Computed values

Task: estimate the WC result for α′-CoFe (under uniaxial strain of -3% in the [110] direction, other dimensions fixed).
Answer: calculated Eg 0.0 eV
In experiments on unstrained CoFe (phase not stated), the band gap is 0 eV (metallic, no gap).

Q: What does PBE+D3(BJ) give for AgAl5S8 in F-43m, No. 216?
A: The calculated Eg is 1.4 eV.